DFT results

* FeO<sub>2</sub> (iron dioxide) (P4<sub>2</sub>nm, No. 102), +1.6% uniaxial strain along [100]: PBE0 magnetization M 0.00 μ_B/atom
* VCaBr<sub>5</sub>Cl (P1, No. 1): DFT-r2SCAN magnetization M 0.12 μ_B/atom
* MnTa<sub>2</sub> (I4/mcm, No. 140): DFT-r2SCAN magnetization M 0.46 μ_B/atom
* Au<sub>3</sub>Ti<sub>2</sub>Ca (P4/mmm, No. 123): MS1 magnetization M 0.33 μ_B/atom
* Fe<sub>4</sub>HfMg (F-43m, No. 216): HISS magnetization M 1.72 μ_B/atom
* RuPbTeO<sub>6</sub> (P312, No. 149), at 10 GPa: r2SCAN+SOC magnetization M 0.22 μ_B/atom
* VSrF<sub>6</sub> (R-3m, No. 166): r2SCANh magnetization M 0.12 μ_B/atom
* Ba3Fe2PbO9 (P-3m1): mBEEF (remark: not the ground state) magnetization M 0.53 μ_B/atom
* L12 PtFe<sub>3</sub> (Pm-3m, No. 221), -2.4% biaxial strain in the (110) plane: DFT-PBEsol magnetization M 1.93 μ_B/atom; vs experiment: unstrained PtFe3 (Cu3Au (L1_2) type, ordered, Pm-3m): saturation moment per atom = 2.2 μB (extrapolated to 0 K, magnetization)
* Cd<sub>3</sub>MnSe<sub>4</sub> (P-42m, No. 111): DD-RSH-CAM magnetization M 0.00 μ_B/atom
* Mn<sub>5</sub>SSe<sub>3</sub>Te (R3m, No. 160): DFT-HSE06 (remark: not the ground state) magnetization M 2.50 μ_B/atom
* MnIn (P6/mmm), +2% uniaxial strain along [11-20]: DFT-PBEsol magnetization M 1.38 μ_B/atom